DFT results

[SevenNet-0 (machine-learned potential)] BaSb2Al2O7 [R32]: enthalpy of formation = -2.4 eV/atom
[rMGGAC] CrZrCN [R3m] (remark: not the ground state): DOS near E_F (about ±0.4 eV) = 0.214 states/eV per atom, spin polarisation in the vicinity of the Fermi level = 54.60 %, largest on-site spin moment = 2.799 Bohr magnetons
[PBEsol+DMFT] Ti2GeO6 [C2/c]: largest lasting magnetic moment of any d shell in the paramagnetic regime = 0.000 Bohr magnetons, largest instantaneous d-electron local moment = 1.199 Bohr magnetons
[MS-B86bl] YIr2O6(11-20) surface [P-31m], 5.2 Å thick film (remark: not the ground state; doubtful: it includes the strain energy of another functional's geometry): surface energy per unit area = 1.2 J/m2